Simulation summary

Within r2SCAN meta-GGA, C2 Ga1 Mn6 Sn1 (P4/mmm, tetragonal) is found to have a magnetisation μ0M of 0.003 T and a spin polarization P at the Fermi energy of -3 %.